am-InGaZnO<sub>4</sub>, O atom (neighbours Zn at 1.89 Å (which has 3 O), Zn at 1.98 Å (4 O), Zn at 2.00 Å (4 O), Zn at 2.00 Å (4 O)), quenched structure 1, no defects, broadening of 1 eV, energy axis shifted so the ZnO peak matches experiment | LAK with a full core hole on r2SCAN geometries (remark: not checked against measurements; a learned potential made the glass) | O K-edge σ<sub>abs</sub> at peak 1 of 3: 0.88 Mb | σ<sub>abs</sub> at O K-edge peak 2 of 3: 0.89 Mb | O K-edge absorption cross section at the 3rd of 3 peaks: 0.38 Mb